DFT results

[r2SCAN] baddeleyite (ZrO2), complex of a substitutional Cl impurity at the O site and a substitutional La impurity at the Zr site, +2 charge state, on the oxygen site with 3 zirconium neighbors between 2.05 and 2.16 Å (remark: such values missed their lab check): O 1s binding energy shift from the defect-free crystal in the initial-state approximation, for one atom 3.3 Å from the defect centre (lower value of 2 site types at this distance) = 0.42 eV, initial-state O 1s core-level binding energy shift relative to the pristine crystal for an atom 3.3 Å from the defect center (higher value of 2 inequivalent site types at that distance) = 0.59 eV, O 1s binding energy shift from the defect-free crystal in the initial-state approximation, for one atom 3.6 Å from the defect centre (lower value of 2 site types at this distance) = 0.23 eV, initial-state O 1s core-level binding energy shift relative to the pristine crystal for an atom 3.6 Å from the defect center (higher value of 2 inequivalent site types at that distance) = 0.57 eV, initial-state shift in O 1s core-electron binding energy (ΔCEBE) from its perfect-crystal value, for a single atom 3.7 Å from the defect center = 0.29 eV, initial-state shift in O 1s core-electron binding energy (ΔCEBE) from its perfect-crystal value, for a single atom 3.8 Å from the defect center = 0.21 eV
[r2SCAN] α-Al2O3 [R-3c], C on O's site next to F on O's site, charge -3 (remark: such values missed their lab check): initial-state shift in O 1s core-electron binding energy (ΔCEBE) from its perfect-crystal value, for a single atom 2.1 Å from the defect center = -1.32 eV, O 1s binding energy shift from the defect-free crystal in the initial-state approximation, for one atom 2.6 Å from the defect centre (lower value of 2 site types at this distance) = -1.73 eV, initial-state O 1s core-level binding energy shift relative to the pristine crystal for an atom 2.6 Å from the defect center (higher value of 2 inequivalent site types at that distance) = -1.03 eV, initial-state shift in O 1s core-electron binding energy (ΔCEBE) from its perfect-crystal value, for a single atom 2.8 Å from the defect center = -2.50 eV, initial-state shift in O 1s core-electron binding energy (ΔCEBE) from its perfect-crystal value, for a single atom 3.0 Å from the defect center = -1.98 eV, initial-state shift in O 1s core-electron binding energy (ΔCEBE) from its perfect-crystal value, for a single atom 3.4 Å from the defect center = -1.25 eV
[r2SCAN] m-HfO2, complex of a substitutional Ca impurity at the Hf site and F at an interstitial site, q = -3 (remark: such values missed their lab check): initial-state shift in O 1s core-electron binding energy (ΔCEBE) from its perfect-crystal value, for a single atom 2.0 Å from the defect center = -1.46 eV, initial-state shift in O 1s core-electron binding energy (ΔCEBE) from its perfect-crystal value, for a single atom 2.1 Å from the defect center = -1.31 eV, initial-state shift in O 1s core-electron binding energy (ΔCEBE) from its perfect-crystal value, for a single atom 2.6 Å from the defect center = -0.95 eV, initial-state shift in O 1s core-electron binding energy (ΔCEBE) from its perfect-crystal value, for a single atom 2.7 Å from the defect center = -1.05 eV, O 1s binding energy shift from the defect-free crystal in the initial-state approximation, for one atom 3.0 Å from the defect centre (lower value of 2 site types at this distance) = -0.73 eV, initial-state O 1s core-level binding energy shift relative to the pristine crystal for an atom 3.0 Å from the defect center (higher value of 2 inequivalent site types at that distance) = -0.46 eV
[r2SCAN] beta-Ga2O3 [C2/m], Al on Ga's site next to Zn on Ga's site, charge -1, on the Ga site with 6 O at 1.94 to 2.07 Å (remark: such values missed their lab check): initial-state shift in O 1s core-electron binding energy (ΔCEBE) from its perfect-crystal value, for a single atom 1.2 Å from the defect center = -1.03 eV, initial-state shift in O 1s core-electron binding energy (ΔCEBE) from its perfect-crystal value, for a single atom 1.5 Å from the defect center = -0.85 eV, initial-state shift in O 1s core-electron binding energy (ΔCEBE) from its perfect-crystal value, for a single atom 2.4 Å from the defect center = -0.45 eV, O 1s binding energy shift from the defect-free crystal in the initial-state approximation, for one atom 2.5 Å from the defect centre (lower value of 2 site types at this distance) = -0.78 eV, initial-state O 1s core-level binding energy shift relative to the pristine crystal for an atom 2.5 Å from the defect center (higher value of 2 inequivalent site types at that distance) = -0.51 eV, initial-state shift in O 1s core-electron binding energy (ΔCEBE) from its perfect-crystal value, for a single atom 2.6 Å from the defect center = -0.65 eV
[r2SCAN] HfSiO4 [I41/amd, no. 141], complex of a substitutional Ti impurity at the Hf site and a vacancy on the O sublattice, q = +2 (remark: such values missed their lab check): initial-state shift in O 1s core-electron binding energy (ΔCEBE) from its perfect-crystal value, for a single atom 2.0 Å from the defect center = 0.73 eV, O 1s binding-energy shift from the defect-free crystal in the initial-state approximation (average of 2 atoms 2.2 Å from the defect center) = 0.81 eV, O 1s binding-energy shift from the defect-free crystal in the initial-state approximation (average of 2 atoms 2.3 Å from the defect center) = 0.68 eV, initial-state shift in O 1s core-electron binding energy (ΔCEBE) from its perfect-crystal value, for a single atom 2.9 Å from the defect center = 0.81 eV, initial-state shift in O 1s core-electron binding energy (ΔCEBE) from its perfect-crystal value, for a single atom 3.0 Å from the defect center = 1.39 eV, initial-state shift in Si 2p core-electron binding energy (ΔCEBE) from its perfect-crystal value, for a single atom 3.2 Å from the defect center = 0.74 eV
[r2SCAN] HfZrO4 (hafnium zirconium oxide) [Pc, no. 7], complex of a substitutional Ta impurity at the Hf site and a vacancy on the Hf sublattice, ferroelectric orthorhombic phase with alternating (001) planes of Hf and Zr, q = -3 (remark: such values missed their lab check): initial-state shift in O 1s core-electron binding energy (ΔCEBE) from its perfect-crystal value, for a single atom 1.3 Å from the defect center = -0.56 eV, initial-state shift in O 1s core-electron binding energy (ΔCEBE) from its perfect-crystal value, for a single atom 1.4 Å from the defect center = -0.69 eV, initial-state shift in O 1s core-electron binding energy (ΔCEBE) from its perfect-crystal value, for a single atom 2.5 Å from the defect center = -0.90 eV, initial-state shift in O 1s core-electron binding energy (ΔCEBE) from its perfect-crystal value, for a single atom 2.7 Å from the defect center = -0.20 eV, initial-state shift in O 1s core-electron binding energy (ΔCEBE) from its perfect-crystal value, for a single atom 2.9 Å from the defect center = -0.20 eV, initial-state shift in O 1s core-electron binding energy (ΔCEBE) from its perfect-crystal value, for a single atom 3.0 Å from the defect center = -0.11 eV
[r2SCAN] alpha-quartz SiO2 [P3221, no. 154], complex of a substitutional Ge impurity at the Si site and Li at an interstitial site, q = -1 (remark: such values missed their lab check): O 1s binding energy shift from the defect-free crystal in the initial-state approximation, for one atom 1.4 Å from the defect centre (lower value of 2 site types at this distance) = -1.80 eV, initial-state O 1s core-level binding energy shift relative to the pristine crystal for an atom 1.4 Å from the defect center (higher value of 2 inequivalent site types at that distance) = -1.71 eV, initial-state shift in O 1s core-electron binding energy (ΔCEBE) from its perfect-crystal value, for a single atom 2.1 Å from the defect center = -1.99 eV, initial-state shift in O 1s core-electron binding energy (ΔCEBE) from its perfect-crystal value, for a single atom 2.4 Å from the defect center = -3.91 eV, Si 2p binding-energy shift from the defect-free crystal in the initial-state approximation (average of 2 atoms 2.9 Å from the defect center) = -1.19 eV, initial-state shift in O 1s core-electron binding energy (ΔCEBE) from its perfect-crystal value, for a single atom 3.3 Å from the defect center = -0.30 eV
[r2SCAN] α-quartz GeO2, complex of a substitutional Hf impurity at the Ge site and H at an interstitial site, q = +1 (remark: such values missed their lab check): initial-state shift in O 1s core-electron binding energy (ΔCEBE) from its perfect-crystal value, for a single atom 0.9 Å from the defect center = 1.99 eV, initial-state shift in O 1s core-electron binding energy (ΔCEBE) from its perfect-crystal value, for a single atom 2.3 Å from the defect center = 0.28 eV, initial-state shift in Ge 2p core-electron binding energy (ΔCEBE) from its perfect-crystal value, for a single atom 2.6 Å from the defect center = 1.13 eV, ΔEB(O 1s) relative to the perfect crystal (initial state, mean of 2 atoms 2.9 Å from the defect centre, 3rd highest value among 3 kinds of site there) = 0.21 eV, O 1s BE shift vs. defect-free bulk in the initial-state approximation (single atom 2.9 Å from the defect centre, 2nd highest in value of 3 environments at this distance) = 0.78 eV, initial-state ΔEB(O 1s), defective minus perfect crystal, for a single atom 2.9 Å from the defect centre (highest signed value of 3 site types there) = 1.14 eV